First-principles data

compound, space group, case, method, result
CaCo2Ge2, I4/mmm, -, LDA, volume 15.3 Å³ per atom
ordered Ge0.8Sn0.2Se, I4/mmm, -, PET-OMat-S (machine-learned potential), formation energy -0.24 eV per atom
HfTa intermetallic, Cmmm, sheared by +3% between the [001] and [010] axes, LDA (VWN), theoretical band gap 0.00 eV
RuNi2Al6 intermetallic, P-3m1, -, LAK, volume 15.8 Å³ per atom
CdZnHg2Te4, P-42m, +1% uniaxial strain along [001], Stillinger-Weber (force field), volume 32.5 Å³ per atom
RuRh, C2, -0.5% biaxial strain in the (010) plane, GGA-PBE, density of states within about 0.2 eV of the Fermi level 0.956 states/eV per atom
Pb2ZrTiO6 (lead zirconate titanate 50/50), Cm, -, vdW-DF2, electron effective mass 0.56 electron masses
HfSi3O8, P2, -0.75% (001) biaxial strain, GGA-PBE, "energy relative to the unstrained cell 1.723 meV/atom; mean in-plane stress, positive in tension -3.949 GPa"